Calculations on an N dangling bond (backed by two Si and one Ga) with added F near the interface of Si3N4 on the polar faces of Al0.25Ga0.75N (1.3 Å into the amorphous Si3N4 from interface 1, the metal face, (0001), of Al0.25Ga0.75N against Si3N4) with DFT-r2SCAN (remark: one site in one model; the site was built around H, so may be tight; a lower structure may be missing; the passivant doesn't stay bonded at the defect; the defect moves or rebonds away from this site; not checked against measurements) yield a F passivation (binding) energy vs. interstitial F at 4.7 Å depth in amorphous Si3N4, E_F − E_V = 0 in Al0.25Ga0.75N, positive if bound of -0.45 eV, a F dissociation energy to an interstitial site 4.7 Å into a-Si3N4, midgap E_F of Al0.25Ga0.75N (positive if bound) of -0.30 eV and an E_B for F relative to F_i 4.7 Å into a-Si3N4 (E_F at Al0.25Ga0.75N CBM, E_B > 0 bound) of -0.30 eV.